compound	space group	case	theory	remark	result
AgBS2	I-42d, #122	at 300 kelvin	r²SCAN	-	phonon thermal conductivity 2.7 W/m·K; isotopically pure lattice thermal conductivity 2.8 W/m·K; phonon thermal conductivity for a grain size of 100 nm 2.3 W/m·K; phononic thermal diffusivity 1.3 mm²/s; CV 2.08 MJ/(m³ K); Cv-weighted anharmonic phonon linewidth as % of frequency 2.8
Ca2ZnAsN	P21/m, #11	n-type conduction	r²SCAN + spin-orbit coupling	The undoped crystal's own electrons and holes change the coefficient by 10 μV/K or more up to 10¹⁸ per cm³ at 900 K, and the second set's often at heavier doping and lower temperature too. Those values hang on the gap, and on giving electrons and holes the same relaxation time. r2SCAN usually makes a gap too narrow. HSE06 gives these bands a gap of 1.45 eV	maximum power factor per unit relaxation time (PF/τ) at 300 K 19 ×10¹⁰ W/(m K² s); maximum power factor per unit relaxation time (PF/τ) at 600 K 40 ×10¹⁰ W/(m K² s); maximum power factor per unit relaxation time (PF/τ) at 900 K 55 ×10¹⁰ W/(m K² s)
SrCo4O8	C2/m	-	r²SCAN+U	-	mean Sr on-site force constant 90 N/m; mean Co on-site force constant 533 N/m; mean O on-site force constant 255 N/m
Ba2GeTe2F2	P-4m2, #115	-	r²SCAN and r²SCAN+rVV10	-	static k value 16.2